DFT results

compound & symmetry & theory & calculated E$_{gap}$ [eV] \\
\hline
InGa2Sb3 & Cmc21 & B1WC & 0.4 \\